Simulation summary

An S atom (in ClOS; bonded to O and Cl) of reacted SOCl2 (split into ClOS (on Si) and Cl (on Si)) on Si(100)-(2×1), with one H on each dimer atom (coverage 0.85 per nm²) was studied in r2SCAN on r2SCAN+rVV10 geometries (remark: other products may be lower), where its Bader charge of S (ground state) equals 0.82 e.
An S atom (bonded to 2 Si and Ni of the surface) of adsorbed atomic S on pristine NiSi(010) in the Pnma setting with b as the smallest lattice parameter (surface coverage 0.89 nm⁻²) was studied in r2SCAN on r2SCAN+rVV10 geometries (remark: the thin slab distorts; the surface is metastable, as it has a lower form; a bond of the surface opens), where its Bader charge of S (ground state) equals -1.12 e, its Bader charge of S (with the core hole, counting its charge) equals -0.80 e and its adsorbate's gain of Bader electrons with the core hole (which overstates the charge transfer) equals 0.68.